Computed values

At the r²SCAN, with HSE06's ε∞ level, the gadolinium scandium oxide Gd5Sc3O12 in #1 shows a frequency of the highest optical mode at the Γ point (LO–TO splitting included) of 657 1/cm.